DFT results

[r²SCAN+D3(BJ)-ATM+SOC] SnGaIn₄Sc₆ (I4/mmm): energy of formation = -0.59 eV/atom
[LDA] BaAuGe3 (I4mm): energy of formation = -0.56 eV/atom